Formula; Space group; Theory; Magnetic moment per atom [μ_B/atom]
orthorhombic Lu₃Bi₅O₁₂ (lutetium bismuth oxide); P2₁2₁2₁; r²SCAN+U; 0.00